We ran HSE06 hybrid DFT on Ru2CoAgAl6 (Amm2) (at 10 GPa) and found that its cell volume per atom is 13.0 Å³ per atom.